{"compound": "orthorhombic FeZr6Cl14", "space_group": "Cmce", "method": "r2SCAN+rVV10", "modulus of rigidity (G) [GPa]": 15.1, "Young's modulus (Y) [GPa]": 37.7, "Poisson's coefficient ν": 0.25, "ρ_calc [g/cm3]": 3.40, "bulk modulus under hydrostatic loading [GPa]": 24.7, "AU": 0.71}
{"compound": "tetragonal Sc4Ag3Al", "space_group": "P4/mmm", "method": "r2SCAN", "bulk modulus K [GPa]": 87}
{"compound": "orthorhombic Y3RhZn2", "space_group": "Cmmm", "method": "r2SCAN", "width of the energy range where the principal components of Re ε differ in sign [eV]": 0.00, "interband ε2 averaged over 800–2500 nm": 35}
{"compound": "monoclinic BaSr2MnCl8", "space_group": "P2/m", "method": "HSE06", "theoretical lowest direct bandgap [eV]": 5.38}